DFT results

Q: What does transition-state theory on rev-vdW-DF2//r2SCAN+rVV10 give for the etch step (*Si)(*SiF)2SiF + MeOH(g) → (*Si)(*SiF)2Si(OCH3) + HF(g) (MeOH replacing F) on Si(110) surface with each topmost Si atom bonded to one F atom (periodic slab with a lateral area of 1.25 nm²) (remark: r2SCAN+rVV10 missed its lab check on barriers)?
A: The log10 of the rate of crossing the barrier in s⁻¹ (from the gas at 1 Torr, per free site, 25 °C) is -8.4, the log10 of the rate of crossing the barrier in s⁻¹ (from the gas at 1 Torr, per free site, 250 °C) is -4.3, the log10 of the rate of crossing the barrier in s⁻¹ (from the gas at 1 Torr, per free site, 600 °C) is -2.0, the log10 of the rate constant of crossing the barrier in s⁻¹ (from the adsorbed state, 25 °C) is -4.6, the log10 of the rate constant of crossing the barrier in s⁻¹ (from the adsorbed state, 250 °C) is 2.5 and the log10 of the rate constant of crossing the barrier in s⁻¹ (from the adsorbed state, 600 °C) is 6.4.